Computed values

We ran PW6B95-D3(BJ)//ωB97X-D3(BJ) on the exchange reaction MoO2I2(g) + BCl3(g) → MoO2ClI(g) + BCl2I(g) (remark: not checked against measurements) and found that its ΔrH(298 K) is 31.5 kJ mol⁻¹. We ran rev-vdW-DF2 on cyclo[CH2CH2CH2CH2CH2] adsorbed on Al/Cu-terminated η2-CuAl(001) (axes b < c < a) (remark: this method missed its lab check on binding energies) and found that its ΔG of adsorption at 200 °C and a pressure of 10 Pa, harmonic adsorbate model is 0.71 eV, its ΔG of adsorption at 300 °C and a pressure of 10 Pa, harmonic adsorbate model is 0.93 eV and its ΔG of adsorption at 400 °C and a pressure of 10 Pa, harmonic adsorbate model is 1.15 eV.